With PBEsol, we obtain for TiWC2 in P-6m2 a near-Fermi-level density of states (DOS, window half-width ≈ 0.2 eV) of 0.524 states/eV per atom.
Calculations on AlB2-type LuB2 in P6/mmm with r²SCAN yield a near-Fermi-level density of states (DOS, window half-width ≈ 0.2 eV) of 0.261 states/eV per atom, a mean carrier speed at the Fermi energy of 7.273 10⁵ m/s, a Drude plasma energy ħω_p averaged over directions of 5.835 eV, an unscreened plasma energy in the basal plane of 5.916 eV, an intraband plasma frequency ωp (E ∥ c) of 5.668 eV and a ρ × λ (directional average) of 10.99 10⁻¹⁶ Ω m².
With PBEsol, we obtain for Co2RuTa in P4/mmm a near-Fermi-level density of states (DOS, window half-width ≈ 0.2 eV) of 1.030 states/eV per atom, a mean carrier speed at the Fermi energy of 3.232 10⁵ m/s, a Voigt–Reuss–Hill shear modulus of 139.5 GPa, a Hill-averaged Young's modulus of 359.5 GPa, an elastic modulus C11 of 401.8 GPa and an elastic modulus C12 of 256.4 GPa.
With PBEsol, we obtain for tetragonal SnP a near-Fermi-level density of states (DOS, window half-width ≈ 0.2 eV) of 0.247 states/eV per atom, a mean carrier speed at the Fermi energy of 13.65 10⁵ m/s, a Drude plasma energy ħω_p averaged over directions of 7.460 eV, an unscreened plasma energy in the basal plane of 8.764 eV, an intraband plasma frequency ωp (E ∥ c) of 3.652 eV and a ρ × λ (directional average) of 12.13 10⁻¹⁶ Ω m².
With WC, we obtain for breithauptite (NiSb) (P = 20 GPa) a near-Fermi-level density of states (DOS, window half-width ≈ 0.2 eV) of 0.399 states/eV per atom and a mean carrier speed at the Fermi energy of 7.138 10⁵ m/s.
With PBEsol, we obtain for fluorite-type ScH2 in Fm-3m a near-Fermi-level density of states (DOS, window half-width ≈ 0.2 eV) of 0.234 states/eV per atom, a mean carrier speed at the Fermi energy of 5.661 10⁵ m/s, a Voigt–Reuss–Hill shear modulus of 66.71 GPa, a Hill-averaged Young's modulus of 164.6 GPa, an elastic modulus C11 of 167.9 GPa and an elastic modulus C12 of 70.76 GPa.
Calculations on TaHf2C2N in P-3m1 with r²SCAN yield a near-Fermi-level density of states (DOS, window half-width ≈ 0.2 eV) of 0.231 states/eV per atom.
With PBEsol, we obtain for Sn2ZnO3 in P-3m1 a near-Fermi-level density of states (DOS, window half-width ≈ 0.2 eV) of 0.165 states/eV per atom.
With PBE, we obtain for TaVB2 in P-6m2 a near-Fermi-level density of states (DOS, window half-width ≈ 0.2 eV) of 0.181 states/eV per atom and a mean carrier speed at the Fermi energy of 4.023 10⁵ m/s.
With PBEsol, we obtain for AlCu2Zr in Fm-3m (keeping the ZrPd2Al lattice) a near-Fermi-level density of states (DOS, window half-width ≈ 0.2 eV) of 0.345 states/eV per atom and a mean carrier speed at the Fermi energy of 6.715 10⁵ m/s.
Calculations on NbHfN2 in P-6m2 with r²SCAN yield a near-Fermi-level density of states (DOS, window half-width ≈ 0.2 eV) of 0.426 states/eV per atom, a mean carrier speed at the Fermi energy of 3.459 10⁵ m/s, a Drude plasma energy ħω_p averaged over directions of 3.653 eV, an unscreened plasma energy in the basal plane of 4.173 eV, an intraband plasma frequency ωp (E ∥ c) of 2.282 eV and a ρ × λ (directional average) of 14.31 10⁻¹⁶ Ω m².
Calculations on WC-type MoP with PBEsol yield a near-Fermi-level density of states (DOS, window half-width ≈ 0.2 eV) of 0.383 states/eV per atom, a mean carrier speed at the Fermi energy of 6.318 10⁵ m/s, a Drude plasma energy ħω_p averaged over directions of 5.561 eV, an unscreened plasma energy in the basal plane of 5.260 eV, an intraband plasma frequency ωp (E ∥ c) of 6.118 eV and a ρ × λ (directional average) of 10.97 10⁻¹⁶ Ω m².
Calculations on TiHf2N3 in P-3m1 with PBE yield a near-Fermi-level density of states (DOS, window half-width ≈ 0.2 eV) of 0.334 states/eV per atom.
With r²SCAN, we obtain for MoTiTaP3 in P3m1 a near-Fermi-level density of states (DOS, window half-width ≈ 0.2 eV) of 0.372 states/eV per atom, a Voigt–Reuss–Hill shear modulus of 111.7 GPa, a Hill-averaged Young's modulus of 279.4 GPa, an elastic modulus C11 of 265.2 GPa, an elastic modulus C12 of 110.5 GPa and an elastic modulus C13 of 146.2 GPa.
Calculations on rock-salt YAs in Fm-3m with BLYP yield a near-Fermi-level density of states (DOS, window half-width ≈ 0.2 eV) of 0.094 states/eV per atom.
With TPSS, we obtain for B2 VRu in Pm-3m a near-Fermi-level density of states (DOS, window half-width ≈ 0.2 eV) of 1.560 states/eV per atom and a mean carrier speed at the Fermi energy of 3.106 10⁵ m/s.
With PW91, we obtain for Al3Ti in I4/mmm (keeping the VAl3 lattice) a near-Fermi-level density of states (DOS, window half-width ≈ 0.2 eV) of 0.429 states/eV per atom and a mean carrier speed at the Fermi energy of 4.557 10⁵ m/s.
Calculations on CaRh2Ge2 in I4/mmm with PBEsol yield a near-Fermi-level density of states (DOS, window half-width ≈ 0.2 eV) of 0.319 states/eV per atom, a Voigt–Reuss–Hill shear modulus of 62.32 GPa, a Hill-averaged Young's modulus of 158.8 GPa, an elastic modulus C11 of 200.7 GPa, an elastic modulus C12 of 89.60 GPa and an elastic modulus C13 of 74.47 GPa.
With r²SCAN, we obtain for Heusler SnAg2Li a near-Fermi-level density of states (DOS, window half-width ≈ 0.2 eV) of 0.231 states/eV per atom and a mean carrier speed at the Fermi energy of 12.15 10⁵ m/s.
With PBEsol, we obtain for Ag2YB2C in I4/mmm (keeping the YNi2B2C lattice) a near-Fermi-level density of states (DOS, window half-width ≈ 0.2 eV) of 0.238 states/eV per atom, a Drude plasma energy ħω_p averaged over directions of 5.819 eV, an unscreened plasma energy in the basal plane of 6.018 eV, an intraband plasma frequency ωp (E ∥ c) of 5.397 eV, a ρ × λ (directional average) of 11.61 10⁻¹⁶ Ω m² and a bulk resistivity × MFP, basal plane of 10.46 10⁻¹⁶ Ω m².
With LDA, we obtain for IrO2 in P42/mnm (P = 6 GPa) a near-Fermi-level density of states (DOS, window half-width ≈ 0.2 eV) of 0.439 states/eV per atom.
Calculations on AlPt2Ti in P4mm with r²SCAN yield a near-Fermi-level density of states (DOS, window half-width ≈ 0.2 eV) of 0.444 states/eV per atom, a mean carrier speed at the Fermi energy of 3.491 10⁵ m/s, a Voigt–Reuss–Hill shear modulus of 52.44 GPa, a Hill-averaged Young's modulus of 143.0 GPa, an elastic modulus C11 of 204.0 GPa and an elastic modulus C12 of 181.1 GPa.
Calculations on NbHf2CN2 in P3m1 with vdW-DF-cx yield a near-Fermi-level density of states (DOS, window half-width ≈ 0.2 eV) of 0.286 states/eV per atom.
With PBE, we obtain for L12 Pt3Ag in Pm-3m a near-Fermi-level density of states (DOS, window half-width ≈ 0.2 eV) of 0.869 states/eV per atom and a mean carrier speed at the Fermi energy of 4.056 10⁵ m/s.
Calculations on AlMgSi in P4/nmm with PBE yield a near-Fermi-level density of states (DOS, window half-width ≈ 0.2 eV) of 0.376 states/eV per atom.
Calculations on rock-salt LaS in Fm-3m (+2% (001) biaxial strain, out-of-plane dimension fixed) with PBEsol yield a near-Fermi-level density of states (DOS, window half-width ≈ 0.2 eV) of 0.590 states/eV per atom, a mean carrier speed at the Fermi energy of 6.728 10⁵ m/s, a Drude plasma energy ħω_p averaged over directions of 5.654 eV, an unscreened plasma energy in the basal plane of 5.580 eV, an intraband plasma frequency ωp (E ∥ c) of 5.800 eV and a ρ × λ (directional average) of 11.38 10⁻¹⁶ Ω m².
Calculations on W2CoNi in Pmmm with r²SCAN yield a near-Fermi-level density of states (DOS, window half-width ≈ 0.2 eV) of 0.634 states/eV per atom, a mean carrier speed at the Fermi energy of 3.998 10⁵ m/s, a Drude plasma energy ħω_p averaged over directions of 5.537 eV and a ρ × λ (directional average) of 9.475 10⁻¹⁶ Ω m².
Calculations on purple plague (AuAl2) in Fm-3m (-0.8% biaxial strain in the (110) plane) with WC yield a near-Fermi-level density of states (DOS, window half-width ≈ 0.2 eV) of 0.301 states/eV per atom and a mean carrier speed at the Fermi energy of 10.78 10⁵ m/s.
With WC, we obtain for InCu2Y in Fm-3m (keeping the YAg2In lattice) a near-Fermi-level density of states (DOS, window half-width ≈ 0.2 eV) of 0.413 states/eV per atom and a mean carrier speed at the Fermi energy of 6.610 10⁵ m/s.
Calculations on L12 Al3Sc with PBEsol yield a near-Fermi-level density of states (DOS, window half-width ≈ 0.2 eV) of 0.316 states/eV per atom, a mean carrier speed at the Fermi energy of 7.516 10⁵ m/s, a Drude plasma energy ħω_p averaged over directions of 5.751 eV and a ρ × λ (directional average) of 13.13 10⁻¹⁶ Ω m².
With PW91, we obtain for Nb in Im-3m (-3% uniaxial strain along [110], other dimensions held) a near-Fermi-level density of states (DOS, window half-width ≈ 0.2 eV) of 1.474 states/eV per atom and a mean carrier speed at the Fermi energy of 5.716 10⁵ m/s.
With LDA, we obtain for Zn3V in Pm-3m (P = 8 GPa) a near-Fermi-level density of states (DOS, window half-width ≈ 0.2 eV) of 0.424 states/eV per atom and a mean carrier speed at the Fermi energy of 4.017 10⁵ m/s.